DFT results

- AlMe2Cl adsorbed on dried amorphous SiO2, with strained, exposed Si and 1.4 free OH per nm², coverage 0.69 per nm², reacted: split into AlCH3Cl (on O) and CH3 (on Si), 1 Al-C bond opened: ωB97M-V//r2SCAN+rVV10 (remark: the same calculation in r2SCAN+rVV10 missed its lab check; one small patch, and a learned potential made the glass; counts from the monomer, though the vapour can be largely dimers; the surface is metastable, as it has a lower form; other products may be lower) reactive adsorption energy from the gas (negative if exothermic) -3.64 eV
- CH₂ on the 2×1 reconstructed Si(100) surface terminated by one Cl per dimer atom, coverage 0.85 per nm², reacted: its C on 2 Si, inserted into a surface bond, and in the surface 1 Si-Si bond opened: RPBE-D3//r2SCAN+rVV10 (remark: not checked against measurements; other products may be lower) reactive adsorption energy from the gas (negative if exothermic) -4.47 eV
- adsorbed F₂ on amorphous Al₂O₃ at an OH coverage of 7.2 groups per nm², coverage 0.90 per nm², reacted: split into 2 × F (on Al), 1 F-F bond opened: ωB97M-V//r2SCAN+rVV10 (remark: not checked against measurements; one small patch, and a learned potential made the glass; the surface is metastable, as it has a lower form; other products may be lower) reactive adsorption energy from the gas (negative if exothermic) -4.05 eV
- SiMe2(NMe2)2 adsorbed on bare monoclinic HfO2(-111), coverage 0.76 per nm², reacted: split into SiC4H12N (on Hf and O) and C2H6N (on Hf), 1 Si-N bond opened: r2SCAN+rVV10 (remark: not checked against measurements; other products may be lower) reactive adsorption energy from the gas (negative if exothermic) -2.72 eV